First-principles data

Within SevenNet-l3i5 (machine-learned potential), MoTeBr (F-43m, No. 216) is found to have a shear modulus (VRH average) of 15.63 GPa, a polycrystalline Young's modulus (Hill) of 41.96 GPa, an elastic tensor component C11 of 67.40 GPa, an elastic tensor component C12 of 32.91 GPa, an elastic tensor component C44 of 14.63 GPa and a νH of 0.343.

Within PET-MAD-S 1.6 (machine-learned potential), ordered Sn0.125Si0.875 (I-42m, No. 121) (on the lattice of GeSi7) is found to have a shear modulus (VRH average) of 49.10 GPa, a polycrystalline Young's modulus (Hill) of 127.0 GPa, an elastic tensor component C11 of 149.1 GPa, an elastic tensor component C12 of 79.50 GPa, an elastic tensor component C13 of 79.33 GPa and an elastic tensor component C33 of 149.2 GPa.

PtAl (R-3m, No. 166) was studied in MEAM (force field), where its shear modulus (VRH average) equals 46.58 GPa, its polycrystalline Young's modulus (Hill) equals 130.2 GPa, its ΔE (vs. P213 phase) equals 32.01 meV atom⁻¹, its νH equals 0.398, its longitudinal sound velocity vl (polycrystalline) equals 4.691 km/s and its polycrystalline shear wave velocity equals 1.930 km/s.

CaRuO2Se (P4/mmm, No. 123) was studied in SevenNet-l3i5 (machine-learned potential), where its shear modulus (VRH average) equals 32.73 GPa, its polycrystalline Young's modulus (Hill) equals 88.72 GPa, its elastic tensor component C11 equals 231.8 GPa, its elastic tensor component C12 equals 139.6 GPa, its elastic tensor component C13 equals 29.94 GPa and its elastic tensor component C33 equals 137.5 GPa.